1. O vacancy near the interface between monoclinic HfO₂(001) and amorphous SiO₂, HfO₂ on top, z = 0.5 Å into m-HfO₂, with z = 0 at interface 2: HISS (remark: one site in one model; the same calculation in HSE06 missed its lab check) E(0/-1) − Ev, m-HfO₂ 5.88 eV, E(-1/-2) − Ev, m-HfO₂ 6.49 eV